When WTe2(001) with a Ti(10-10) overlayer is calculated with r2SCAN+rVV10, the interfacial work of separation is 1.80 J/m², the minimum interfacial distance is 2.67 Å and the Φ(film) − Φ(substrate) is -0.748 eV.
When IrO2(101) with a Ru(0001) overlayer is calculated with r2SCAN+rVV10, the interfacial work of separation is 3.50 J/m², the minimum interfacial distance is 1.95 Å and the Φ(film) − Φ(substrate) is -0.214 eV.